According to rev-vdW-DF2//r²SCAN+rVV10, the reaction Ru(EtCp)* + H2 → RuH* + EtCpH on Si(100)-(2×1), with one H on each dimer atom, carrying the product of Si-H* + Ru(EtCp)(dmpd) → Si-Ru(EtCp)* + Hdmpd (A = 1.18 nm² per cell) (remark: not checked against measurements; other bonds change too; the reference surface relaxed to a lower form) has a ΔE_rxn (separated reactants → adsorbed products) of -1.04 eV, a reaction energy to the fully separated products, referenced to the separated reactants of 1.36 eV and a desorption energy of the gaseous by-product of 2.40 eV.
At the transition-state theory on r²SCAN+rVV10 level, the reaction MoOF4 → MoF4* + O* at a full inhibitor layer of aniline (bound by aniline → C6H6N* + ½ H2; 2.7 per nm²), less one molecule per cell, on clean W(110) surface (in-plane cell area 1.48 nm², pressure of the gas 10 Pa) (remark: not checked against measurements; from a constrained structure, not a true saddle; the product can fall back, so it assumes a further step that takes 1 s; with estimated vibrations) shows a lg(r_net / s⁻¹) per site, competing pathways excluded, T = 250 °C of 3.4, a lg(r_net / s⁻¹) per site, competing pathways excluded, T = 400 °C of 2.9 and a lg(r_net / s⁻¹) per site, competing pathways excluded, T = 550 °C of 2.5.
At the HSE06-D3(BJ)//r²SCAN+rVV10 level, the reaction [C7H5O2]* + MoCl5 → Cl* + [C7H5O2]MoCl4* at a full inhibitor layer of benzoic acid (bound by PhCOOH + OH* → C7H5O2* + H2O; 4.5 per nm²) on a-Al2O3 with an OH site density of 7.2 sites/nm² (A = 1.11 nm² per cell) (remark: not checked against measurements; from a constrained structure, not a true saddle; its electronic state is in doubt; one patch of a glass that a learned potential made; the slab has a lower form) shows an activation energy from the adsorbed state of 3.94 eV.
At the transition-state theory on HSE06-D3(BJ)//r²SCAN+rVV10 level, the reaction O-H* + Ru(tmm)(CO)3 → O-Ru(CO)3(tmm·H)* (Ru(tmm)(CO)3 = tricarbonyl(trimethylenemethane)ruthenium) at a full inhibitor layer of octylphosphonic acid (bound by OctPO3H2 + OH* → PC8H18O3* + H2O; 4.1 per nm²), less one molecule per cell, on a-SiO2 with an OH site density of 4.1 sites/nm² (in-plane cell area 1.45 nm², pressure of the gas 10 Pa) (remark: not checked against measurements; an unconfirmed saddle; one patch of a glass that a learned potential made; the reference layer relaxed to a lower form; the slab has a lower form; with estimated vibrations) shows a log10(k/s⁻¹) from the adsorbed state at 250 °C of -7.7.
At the transition-state theory on rev-vdW-DF2//r²SCAN+rVV10 level, MoCl5 adsorbed on a full inhibitor layer of phenylphosphonic acid (bound by PhPO3H2 → PC6H6O3* + ½ H2; 2.0 per nm²), less one molecule per cell, on clean Mo(110) surface (A = 1.54 nm² per cell) (remark: not checked against measurements; its electronic state is in doubt; with estimated vibrations) shows an activation energy for molecular desorption from the Arrhenius equation at 400 °C of 6.48 eV, a common logarithm of k_des in s⁻¹ for the molecularly adsorbed species leaving intact at 250 °C of -44.4, a common logarithm of k_des in s⁻¹ for the molecularly adsorbed species leaving intact at 400 °C of -30.5 and a common logarithm of k_des in s⁻¹ for the molecularly adsorbed species leaving intact at 550 °C of -21.6.
According to transition-state theory on r²SCAN+rVV10, the reaction Ru(EtCp)2 → Ru(EtCp)* + EtCp* (Ru(EtCp)2 = bis(ethylcyclopentadienyl)ruthenium) at a full inhibitor layer of 1,3-diisopropylimidazol-2-ylidene (bound by IiPr → IiPr*; 1.3 per nm²) on bare Cu(111) (1.48 nm² cell, gas at 10 Pa) (remark: not checked against measurements; with estimated vibrations) has a lg(A/s⁻¹) for the forward reaction of the adsorbed reactant, T = 250 °C of 13.9 and a log10(k/s⁻¹) from the adsorbed state at 250 °C of -12.0.
According to transition-state theory on r²SCAN+rVV10, the reaction [C4H9S]* + TiI4 → I* + [C4H9S]TiI3 at a full inhibitor layer of butanethiol (bound by BuSH → C4H9S* + ½ H2; 5.7 per nm²), less one molecule per cell, on bare Ru(0001) (1.57 nm² cell, gas at 10 Pa) (remark: not checked against measurements; from a constrained structure, not a true saddle; the adsorbed precursor is ionized, so this holds only at about one per cell; the products lie above the transition state; the top may be a constrained point on the way into the layer; with estimated vibrations) has an Arrhenius parameter E_a for the rate constant from the adsorbed state at 400 °C of 0.84 eV, a lg(A/s⁻¹) for the forward reaction of the adsorbed reactant, T = 400 °C of 12.8 and a log10(k/s⁻¹) from the adsorbed state at 400 °C of 6.5.
According to transition-state theory on HSE06-D3(BJ)//r²SCAN+rVV10, MoO2Cl2 adsorbed on a full inhibitor layer of aniline (bound by aniline + NH2* → C6H6N* + NH3; 3.8 per nm²), less one molecule per cell, on monoclinic HfO2(001) (aminated, bridging NH2: 3.8 nm⁻², bridging OH: 3.8 nm⁻²) (A = 1.06 nm² per cell) (remark: not checked against measurements; the slab has a lower form; with estimated vibrations) has an activation energy for molecular desorption from the Arrhenius equation at 400 °C of 1.65 eV, a common logarithm of k_des in s⁻¹ for the molecularly adsorbed species leaving intact at 250 °C of 2.7, a common logarithm of k_des in s⁻¹ for the molecularly adsorbed species leaving intact at 400 °C of 6.3 and a common logarithm of k_des in s⁻¹ for the molecularly adsorbed species leaving intact at 550 °C of 8.5.